Calculated properties

MoRh2Co (Amm2)
functional: PBEsol+DMFT
computed energy gap: 0.00 eV